First-principles data

one-shot HSE06 on r2SCAN+rVV10 orbitals and geometries predicts that an unsupported (100) nanosheet comprising 4 cationic layers of orthorhombic Pca21-HfO$_2$ (polarization axis c, lattice free to relax in plane, areas based on the as-cleaved geometry, adsorbate-free) (remark: not checked against measurements) has an energy of the crystal that it was cut from relative to the bulk monoclinic (P21/c) phase of 71.9 meV per cation.